Q: What does r2SCAN+U give for Na₂Li₂MoO₄ (P1̄, No. 2)?
A: The Li NQCC (absolute value) is 0.117 MHz, the highest-frequency Li NQR line is 0.064 MHz, the principal component of the electric field gradient at the molybdenum site is 8.87 ×10²¹ V/m², the molybdenum electric field gradient (EFG) asymmetry parameter is 0.15, the Mo NQCC (absolute value) is 4.72 MHz and the highest-frequency Mo NQR line is 1.41 MHz.